Calculated properties

Within PBE+U, CrMg4O7Sc (#194) is found to have a max. atomic spin moment m_s of 3.000 μB.
CaMnSSe (Cm) (+1.6% uniaxial strain along [100]) was studied in PBE, where its max. atomic spin moment m_s equals 4.650 μB.